Simulation summary

* W₂MoGeSi₅ (Cm): r2SCAN (remark: doubtful: it includes the strain energy of another functional's geometry) formation energy -0.28 eV/atom
* Sr₂Bi (I4/mmm): PET-OMat-S (machine-learned potential) formation energy -0.75 eV/atom
* NbSiC2 (R3m): PBE formation energy 0.10 eV/atom
* BaPbSn₂O₆ (I4̄2m): PBE formation energy -1.72 eV/atom
* BiSbSTe₂ (R3m): PBE+D4 (remark: doubtful: it includes the strain energy of another functional's geometry) formation energy -0.24 eV/atom
* BaNi₂Bi₂O₈ (R3̄): PBE (remark: doubtful: it includes the strain energy of another functional's geometry) formation energy -1.05 eV/atom
* Sc₂InN₃ (P2₁/m): WC (remark: doubtful: it includes the strain energy of another functional's geometry) formation energy -1.29 eV/atom
* Pd₆NiPtGe₄Si₄ (Cm): LAK (remark: doubtful: it includes the strain energy of another functional's geometry) formation energy -0.27 eV/atom
* Ba₂TiSnO₆ (Fm3̄m): PBEsol formation energy -2.75 eV/atom
* Ga2PSb (P3m1): r2SCAN formation energy -0.27 eV/atom
* HfZrMoW₃ (R3m): PBE formation energy -0.16 eV/atom
* Al₃InSb₄ (P4̄3m): PET-OMAD-S (machine-learned potential) formation energy -0.10 eV/atom
* WMoSi₄ (Cmmm): PBEsol (remark: doubtful: it includes the strain energy of another functional's geometry) formation energy -0.52 eV/atom
* Mg₃ZnO₄ (P4/mmm): PBEsol formation energy -2.47 eV/atom
* Fe4TeS7 (R3): PBEsol (remark: doubtful: it includes the strain energy of another functional's geometry) formation energy -0.55 eV/atom
* B27 iron monoboride: PBE formation energy -0.36 eV/atom [expt.: formation enthalpy -71.2 kJ/mol (orthorhombic)]